DFT results

[ωB97M-V//ωB97X-D3(BJ)] the gas-phase dissociation InMe2(CH2Ph)⁻ → InMe(CH2Ph) + CH3⁻ (remark: not checked against measurements): dissociation energy at 0 K = 3.19 eV
[ωB97M-V//ωB97X-D3(BJ)] gas-phase dissociation IrMeF2⁻ → IrF2 + CH3⁻ (remark: not checked against measurements): dissociation energy at 0 K = 4.54 eV
[ωB97M-V//ωB97X-D3(BJ)] gas-phase dissociation In(NMe2)2⁻ → In(NMe2) + NMe2⁻ (remark: not checked against measurements): dissociation energy at 0 K = 2.17 eV
[ωB97M-V//ωB97X-D3(BJ)] PCl(NCO)⁺ + Cl dissociation pathway of isolated PCl2(NCO)⁺ (remark: not checked against measurements): dissociation energy at 0 K = 1.88 eV